Formula & Symmetry & System & Functional & Remark & Surface energy [J/m2] & observed \\
\hline
(10$\bar{1}$0)-oriented ZnZr$_{4}$N$_{3}$ surface & P6$_{3}$/mmc & - & r2SCAN & - & 1.64 & - \\
BaVO$_{2}$(PO$_{4}$) & P2$_{1}$/c & (010) surface plane & r2SCAN & - & 0.57 & - \\
Y3As5O12 & R3 & (3-1-21) surface & r2SCAN & - & 0.76 & - \\
(112)-oriented NdMgGa$_{2}$ surface & I4$_{1}$/amd & - & r2SCAN & - & 1.10 & - \\
(21$\bar{3}$0)-oriented Ru$_{3}$Ge surface & P6$_{3}$/mmc & - & r2SCAN & - & 1.75 & - \\
Ni8Ir18Au & Immm & (110) surface, no spin & r2SCAN & - & 2.11 & - \\
(CO$_{2}$)(TeF$_{6}$) & P2/m & (111) surface plane & r2SCAN+rVV10 & - & 0.13 & - \\
diamond cubic Si & Fd-3m & (111) surface & r2SCAN & - & 1.77 & surface energy = 1.24 J/m² ((111) face, at low temperature) \\
(111)-oriented Li$_{2}$Sn$_{3}$Br$_{8}$ surface & C2/m & - & r2SCAN & - & 0.06 & - \\
(110)-oriented BaLaZr$_{2}$AsO$_{5}$ surface & P4/nmm & - & r2SCAN & may be polar & 1.20 & - \\
(0001)-oriented CsTi$_{3}$Sn$_{2}$Sb$_{3}$ surface & P6/mmm & - & r2SCAN+rVV10 & - & 0.28 & - \\
(01$\bar{1}$)-oriented La$_{5}$Al$_{3}$Ge$_{3}$O$_{18}$ surface & P$\bar{1}$ & - & r2SCAN & - & 1.43 & - \\